Calculated properties

When MgAgZn2 (I-4m2) is calculated with r²SCAN, the wavelength (dip in reflectance) is 490 nm and the reflectance (dip in reflectance) is 74 %.

We ran r²SCAN+U on CaFeO3 (Pnma) and found that its wavelength (dip in reflectance) is 660 nm and its reflectance (dip in reflectance) is 23 %.

We ran r²SCAN on cubic ordered Mg<sub>0.5</sub>Zn<sub>0.5</sub>Ag (No. 225) and found that its wavelength (dip in reflectance) is 540 nm and its reflectance (dip in reflectance) is 36 %.

When tetragonal ScIr<sub>2</sub>Ga (No. 123) is calculated with r²SCAN, the wavelength (dip in reflectance) is 400 nm and the reflectance (dip in reflectance) is 38 %.

We ran r²SCAN on trigonal BaYPd<sub>2</sub>Ga<sub>2</sub> (No. 164) and found that its wavelength (dip in reflectance) is 390 nm and its reflectance (dip in reflectance) is 32 %.

We ran r²SCAN on hexagonal Sr<sub>3</sub>CrN<sub>3</sub> (No. 176) and found that its wavelength (dip in reflectance) is 400 nm and its reflectance (dip in reflectance) is 18 %.

We ran r²SCAN on orthorhombic HfTi<sub>4</sub>N<sub>6</sub> (No. 63) and found that its wavelength (dip in reflectance) is 690 nm and its reflectance (dip in reflectance) is 16 %.

We ran r²SCAN on hexagonal LaNiSi (No. 194) and found that its wavelength (dip in reflectance) is 630 nm and its reflectance (dip in reflectance) is 45 %.